PBEsol against the same structure predicts that B1 indium(III) nitride (compare: structure) has a PBEsol energy relative to the lower-energy structure in its trial report of 166 meV/atom.
PBEsol against the same structure predicts that TbAuSn (space group P6_3mc) (compare: structure) has a PBEsol energy relative to the lower-energy structure in its trial report of 24 meV/atom.
PBEsol against the same structure predicts that LiCuO2 (space group C2/m) (compare: structure) has a PBEsol energy relative to the lower-energy structure in its trial report of 32 meV/atom.
PBEsol against the same structure predicts that CaTa2O6 (calcium metatantalate) (space group Pmc2_1) (compare: structure) has a PBEsol energy relative to the lower-energy structure in its trial report of 23 meV/atom.
PBEsol against the same structure predicts that BN (boron nitride) (space group F-43m) (compare: structure) has a PBEsol energy relative to the lower-energy structure in its trial report of -29 meV/atom.
PBEsol against the same structure predicts that YAuSn (space group P6_3mc) (compare: structure) has a PBEsol energy relative to the lower-energy structure in its trial report of 23 meV/atom.
PBEsol against the same structure predicts that Na2ZnO2 (space group Ibam) (compare: structure) has a PBEsol energy relative to the lower-energy structure in its trial report of 25 meV/atom.
PBEsol against the same structure predicts that LaZnSn (space group P-6m2) (compare: structure) has a PBEsol energy relative to the lower-energy structure in its trial report of 33 meV/atom.
PBEsol against the same structure gives GdO(OH) (gadolinium oxide hydroxide) (space group Pmn2_1) (compare: structure) a PBEsol energy relative to the lower-energy structure in its trial report of 32 meV/atom.